yttrium scandium selenide YScSe (P4/nmm)
functional: DFT (PBEsol)
formation energy: -1.1 eV/atom

nickel lead silicide Ni5PbSi (P4/mmm)
functional: DFT (PBEsol)
formation energy: -0.2 eV/atom